Pt5Al (space group C2/m) was studied in SevenNet-l3i5 (machine-learned potential), where its Hill shear modulus equals 50.50 GPa, its VRH Young's modulus equals 141.3 GPa, its ν_VRH equals 0.399, its longitudinal wave speed cL in a polycrystal equals 4.072 km/s, its transverse sound velocity vt of the polycrystalline aggregate equals 1.671 km/s and its Debye temperature ΘD from the average sound velocity equals 226.6 K. Within PBEsol, RbK3Na2As2 (space group P3m1) is found to have a Hill shear modulus of 10.19 GPa, a VRH Young's modulus of 25.30 GPa, a single-crystal elastic constant C11 of 33.56 GPa, a single-crystal elastic constant C12 of 11.19 GPa and a single-crystal elastic constant C13 of 8.53 GPa.